Calculated properties

| formula | space group | method | density of states within about 0.4 eV of the Fermi energy [states/eV per atom] |
|---|---|---|---|
| NiPo | P63/mmc | DFT-r2SCAN | 0.614 |